Simulation summary

According to hybrid DFT (HSE06), a (100)-oriented surface of CrGa3Ti4 in I4/mmm (4.3 Å film) has a theoretical energy band gap of 0.00 eV.
According to DFT (r2SCAN), Au-site Ag in AuCuPd6Sn4 in P-3m1 (1 in 4) has a substitution energy E_sub of -0.08 eV.
According to DFT (r2SCAN), Ni-site Pd in Ni3Si2Zn in P6/mmm (1 in 18) has an electronic DOS in a window of about ±0.4 eV centered on the Fermi energy of 0.394 states/eV per atom.
According to DFT (PBEsol), ordered SrS0.25Te0.625Se0.125 in Immm has a ΔE_f of -1.83 eV per atom.
At the hybrid DFT (HSE06) level, Mg-site Nb in AlB2-type B2Mg in P6/mmm (25% Nb) shows an electronic DOS in a window of about ±0.4 eV centered on the Fermi energy of 0.204 states/eV per atom.
At the r2SCAN+rVV10 level, Ca substituting for Na (site 1 of 2) in Na2SrSnCl6 in R3 (1 in 8) shows a total spin magnetic moment of the cell of 1 μ_B and a maximum spin magnetic moment on a single atom of 0.118 μ_B.
According to HISS, a (110)-oriented surface of MgRhSb in F-43m (10.9 Å film) has a theoretical energy band gap of 0.00 eV.
At the DFT (r2SCAN) level, ordered AgAl0.25In0.25Ga0.5S2 in C2/m (remark: doubtful) shows a m_e* of 0.38 m0.
According to SevenNet-l3i5 (machine-learned potential), Ti-site W in C5Mo2Si2Ti in R3m (1 in 4) has a substitution energy E_sub of 1.08 eV.
According to hybrid DFT (HSE06), La substituting for Sr in Sr2RuAlO6 in Fm-3m (1 in 8) (remark: not the ground state; doubtful: it includes the strain energy of another functional's geometry) has a substitution energy E_sub of -2.19 eV.
According to HISS, KO3Ru in R-3 has an electronic DOS in a window of about ±0.4 eV centered on the Fermi energy of 0.269 states/eV per atom.
At the DFT (PBEsol) level, a neutral interstitial Mg atom in Al16Rh7Ti6 in Fm-3m (29-atom cell) shows an electronic DOS in a window of about ±0.4 eV centered on the Fermi energy of 0.505 states/eV per atom.
According to rVV10, Sc-site W in C2NbSc in P63/mmc (1 in 8) has an electronic DOS in a window of about ±0.4 eV centered on the Fermi energy of 0.361 states/eV per atom.
At the DFT (r2SCAN) level, Al6Fe3MnPt2 in I4mm (remark: doubtful: it relaxed to a cell whose proportions differ from the given one's by over 8%) shows a theoretical energy band gap of 0.00 eV.
According to DFT (PBEsol), Ir-site Bi in IrNb3 in Pm-3n (1 in 8) has a substitution energy E_sub of 2.32 eV.
According to DFT (PBEsol), Ni-site Co (5-fold site) in As4La2Ni3Pt in C222 (1 in 9) has an electronic DOS in a window of about ±0.4 eV centered on the Fermi energy of 0.500 states/eV per atom.
At the DFT (LDA) level, a neutral native La interstitial in Ga2La6NO in Fm-3m (30-atom cell) shows an electronic DOS in a window of about ±0.4 eV centered on the Fermi energy of 0.684 states/eV per atom.
According to PBEsol+DMFT, the neutral La vacancy in CoH6LaSr in F-43m (36-atom cell) has a largest paramagnetic-state d-shell local moment at long times of 0.307 μ_B and a largest instantaneous d-shell moment m_inst of 1.292 μ_B.
According to DFT (r2SCAN), Al-site Si in AlCuPt2 in P4/mmm (25% Si) has an electronic DOS in a window of about ±0.4 eV centered on the Fermi energy of 0.215 states/eV per atom.
At the DFT (r2SCAN) level, Mg substituting for Si in FeB-type TiSi in Pnma (12.5% Mg) shows an electronic DOS in a window of about ±0.4 eV centered on the Fermi energy of 0.516 states/eV per atom.
At the HSE06+D3(BJ) level, the neutral S vacancy in ordered GaSe0.5S0.5 in R-3m (32-atom cell, from the pure elements) (remark: doubtful: it includes the strain energy of another functional's geometry) shows a defect formation enthalpy ΔH_f of 3.94 eV.
At the DFT (PBEsol) level, a (100)-oriented surface of GeOSe2Sr in P212121 (7.0 Å film) shows an ionization potential (IP) of 5.47 eV.
According to DFT (LDA), F4In2Pb in I4/mmm has a directional harmonic mean hole mass ⟨1/m_h*⟩⁻¹ of 1.948 m0.
According to DFT (PBEsol), a (100)-oriented surface of CrP in I41md (7.5 Å film) (remark: doubtful) has a magnetization M of 0.17 μB/atom.
According to DFT (r2SCAN), B2GeV5 in Fmmm has an electronic DOS in a window of about ±0.4 eV centered on the Fermi energy of 0.434 states/eV per atom.
At the DFT (r2SCAN) level, ordered GaTa0.75Nb0.25O4 in C2 shows a ΔE_f of -2.69 eV per atom.
According to MACE-MPA-0 (machine-learned potential), Cd2La4O4P3SbZn2 in Fmm2 has a ΔE_f of -1.87 eV per atom.
According to OFR2, Ge-site Al (site 2 of 3) in Ge3LaPt in P2/m (8.33% Al) (remark: doubtful: the cell isn't fully relaxed) has an electronic DOS in a window of about ±0.4 eV centered on the Fermi energy of 0.345 states/eV per atom.
At the PET-OMAD-S (machine-learned potential) level, C4Hf2NbTi in R3m shows a V/N of 11.3 Å³ per atom.
According to DFT (r2SCAN), Rh-site Fe in AgRh2Sn4 in R-3m (1 in 8) has a unit-cell parameter a of 4.286 Å, a unit-cell edge length c of 27.98 Å, a ⟨d_NN⟩ (dopant site, 8-fold coordination) of 2.710 Å and a lattice volume change on a per-atom basis of 0.018 %.
According to r2SCAN+D3(BJ), Se-site P (next to 1 Bi and 2 Sb) in Bi3Sb3Se2Te7 in Cm (1 in 6) has a substitution energy E_sub of 1.29 eV.
At the PET-MAD-S 1.6 (machine-learned potential) level, AgSSrTe2Y in Cmcm shows a compression modulus of 47 GPa.